Computed values

Sn2PbGeSe8 (P2/m) was studied in MS0 (remark: doubtful: it includes the strain energy of another functional's geometry), where its Sn3GeSe8–Pb3GeSe8 mixing energy (P2/m endmembers as reference) equals 67.95 meV atom⁻¹.